{"formula": "wurtzite GaN", "sg": "P63mc", "case": "Li on Ga's site next to Si on Ga's site, charge 0, spin 1/2, about Cs symmetry, nucleus: N with 3 Ga at 1.94 Å, with the most spin", "xc": "PBEsol on HSE06 geometries", "isotropic part of the nitrogen-14 hyperfine tensor [MHz]": 16.9, "dipolar hyperfine coupling T of ¹⁴N (A∥ = A_iso + 2T) [MHz]": 24.7, "¹⁴N quadrupole coupling constant e²qQ/h [MHz]": 2.13, "net unpaired spin inside the atomic Voronoi polyhedron [electrons]": 0.538}
{"formula": "2H-aluminum nitride", "case": "ruthenium substitutional on aluminum (Ru_Al), charge 0, spin 1/2, about C1 symmetry, nucleus: N with 3 Al at 1.84 to 1.88 Å and 1 Ru at 2.02 Å, 2.02 Å from the atom with the most spin, the lower in isotropic coupling's size of 2 such", "xc": "DD-PBE0 on HSE06 geometries", "isotropic part of the nitrogen-14 hyperfine tensor [MHz]": 5.98, "dipolar hyperfine coupling T of ¹⁴N (A∥ = A_iso + 2T) [MHz]": 4.20, "¹⁴N quadrupole coupling constant e²qQ/h [MHz]": 1.66, "net unpaired spin inside the atomic Voronoi polyhedron [electrons]": 0.065}
{"formula": "h-BN", "sg": "P63/mmc", "case": "Al on B's site next to Si on B's site, at the measured lattice, charge 0, spin 1/2, about C1 symmetry, nucleus: N with 1 B at 1.41 Å, 1 Si at 1.68 Å and 1 Al at 1.75 Å, 1.68 Å from the atom with the most spin", "xc": "DD-PBE0 on HSE06 geometries", "isotropic part of the nitrogen-14 hyperfine tensor [MHz]": 14.2, "dipolar hyperfine coupling T of ¹⁴N (A∥ = A_iso + 2T) [MHz]": 5.14, "¹⁴N quadrupole coupling constant e²qQ/h [MHz]": -2.07, "net unpaired spin inside the atomic Voronoi polyhedron [electrons]": 0.092}